hydroxylated monoclinic HfO2(-111), with 2.3 terminal OH and 2.3 bridging OH per nm², surface Hf atom (bonded to 6 O, and to Cl of the adsorbate; 1.9 Å below the adsorbate-free surface's top heavy atom; one of 2 alike) beside intact adsorbed WCl6, coverage 0.76 per nm²
functional: r²SCAN on r²SCAN+rVV10 geometries
remark: at best metastable, as a reacted form is lower; a bond of the surface opens
Bader charge on Hf in the ground state: 2.61 e
QTAIM charge of Hf in the presence of the core hole, including the hole's charge: 2.75 e
CLS_max − CLS_min for Hf 4f7/2 over like atoms (initial state): 0.32 eV